| Compound | Space group | Functional | Ordinary-ray index of refraction at a wavelength of 589 nm | Refractive index for 589 nm light polarised parallel to the c-axis |
|---|---|---|---|---|
| CuNpF6 | I4/m | r2SCAN shifted to the HSE06 gap | 1.54 | 1.52 |